Calculated properties

formula	space group	system	method	remark	result
Sr3CaS4	Cmmm	-	HSE	-	K_0 53 GPa
Ti4Ru intermetallic	No. 166	(10-10) face, 5.1 Å thin film	r²SCAN	-	D(E) averaged from about 0.2 eV below to about 0.2 eV above E_F 1.462 states/eV per atom
magnesium manganese indium sulfide MgMnIn4S8	No. 160	Sb at the S position (Sb_S) (next to 3 In and 1 Mg), site fraction 1/16	AM05	not the ground state; doubtful: the moment doesn't fit the electron count, so bands are partly filled on this k-mesh	total magnetic moment per cell 9.223 μB; largest local spin magnetic moment μ_spin 4.309 μB
hafnium zirconium tantalum nitride Hf3Zr2TaN6	No. 156	neutral Hf vacancy defect (Vac_Hf) (site 3 of 3), 48 atoms/cell	r2SCAN-L	-	D(E) averaged from about 0.4 eV below to about 0.4 eV above E_F 0.252 states/eV per atom